SrAl2Te4 (P4/nbm) was studied in PBEsol, where its effective mass of electrons equals 0.26 m_e.
Within rVV10, Bi4Se4I3Br (Cm) is found to have an effective mass of electrons of 0.21 m_e.
Within r²SCAN, Ga2AlB2P5 (Cm) is found to have an effective mass of electrons of 0.33 m_e.
Within PBEsol, GaBF4 (I-42m) is found to have an effective mass of electrons of 0.84 m_e.